ordered ZnS0.5Se0.5 (P3m1, no. 156), ε_biax = -1.2% in the (0001) plane
functional: MACE-MPA-0 (machine-learned potential)
V/N: 21.6 Å³ per atom